First-principles data

formula & symmetry & functional & electron effective mass [m_e] \\
\hline
BaTi3Nb4O17 & Cmcm & r2SCAN meta-GGA & 1.90 \\
Li$_{2}$AgHgF$_{8}$ & P-1 & r2SCAN meta-GGA & 13.00 \\
C$_{12}$H$_{11}$N$_{5}$O$_{6}$S & P-1 & r2SCAN+rVV10 & 7.30 \\
C$_{21}$H$_{14}$N$_{2}$O$_{3}$ & P2$_{1}$ & r2SCAN+rVV10 & 22.00 \\
Li$_{3}$NpSe$_{4}$ & P2/c & r2SCAN meta-GGA & 2.90 \\
RbFeIrO6 & C2 & r2SCAN+U & 4.50 \\
Rb$_{3}$HoY$_{2}$Se$_{6}$ & C2/m & r2SCAN+rVV10 & 0.53 \\
SrPtBr$_{4}$ & I-4m2 & r2SCAN+rVV10 & 0.66 \\